When ZnLa₅S₈ (space group I4̄, #82) is calculated with PBEsol (remark: without LO-TO splitting), the highest phonon wavenumber at q = 0 (without LO–TO splitting) is 280 1/cm.

When naphthalene (C₁₀H₈) (at 1 GPa) is calculated with r2SCAN+D3(BJ) (remark: without LO-TO splitting), the highest phonon wavenumber at q = 0 (without LO–TO splitting) is 3205 1/cm.

We ran PET-OMat-S (machine-learned potential) on Pd₃InSn₂ (space group P6̄m2, #187) (remark: without LO-TO splitting) and found that its highest phonon wavenumber at q = 0 (without LO–TO splitting) is 225 1/cm.

We ran PET-OMAD-S (machine-learned potential) on Sc₂SnN₃ (space group P3̄m1, #164) (remark: without LO-TO splitting) and found that its highest phonon wavenumber at q = 0 (without LO–TO splitting) is 531 1/cm.

We ran PET-MAD-S 1.6 (machine-learned potential) on Y₃Te₂S₂ (space group C2/m, #12) (remark: without LO-TO splitting) and found that its highest phonon wavenumber at q = 0 (without LO–TO splitting) is 277 1/cm.

We ran MACE-MPA-0 (machine-learned potential) on Ag₅NO₄Se (space group P4/nmm, #129) (remark: without LO-TO splitting) and found that its highest phonon wavenumber at q = 0 (without LO–TO splitting) is 693 1/cm.

When SiGeO4 (space group Cmmm) is calculated with PBEsol (remark: without LO-TO splitting), the highest phonon wavenumber at q = 0 (without LO–TO splitting) is 872 1/cm.

We ran PET-OMAD-S (machine-learned potential) on HfRuGe (space group P6̄m2, #187) (remark: without LO-TO splitting) and found that its highest phonon wavenumber at q = 0 (without LO–TO splitting) is 258 1/cm.